* baddeleyite-type HfO$_2$, F$_\text{O}$-C$_\text{O}$, charge -1, on the O site with 4 Hf at 2.14 to 2.25 Å and the O site with 3 Hf at 2.04 to 2.14 Å: r²SCAN (remark: such values missed their lab check, which had only other elements; the frozen core may make Hf's shifts 10 to 20% too large) initial-state Hf 4f binding-energy shift from the perfect crystal (one atom 1.7 Å from the defect's centre) -0.62 eV, initial-state Hf 4f binding-energy shift from the perfect crystal (one atom 1.8 Å from the defect's centre) -0.74 eV, initial-state Hf 4f binding-energy shift from the perfect crystal (one atom 2.7 Å from the defect's centre) -0.77 eV, initial-state Hf 4f binding-energy shift from the perfect crystal (one atom 3.1 Å from the defect's centre) -0.79 eV, initial-state Hf 4f binding-energy shift from the perfect crystal (one atom 3.3 Å from the defect's centre) -0.02 eV